Simulation summary

[r2SCAN] low-density a-InGaZnO4 model with ρ = 5.53 g·cm⁻³, Ga atom (with a share of the trapped electrons; neighbours O at 1.86, 1.86 and 1.93 Å; nearest metal In at 2.65 Å; 1.8 Å from the defect) at an O vacancy (charge 0; the missing O was bonded to 2 In and 1 Ga; nearest metals Ga at 1.8 Å, In at 1.8 Å, In at 2.7 Å, Ga at 2.9 Å and Zn at 3.3 Å) (remark: a learned potential made the glass): additional s electron count in the atom's sphere compared with its defect-free value = 0.08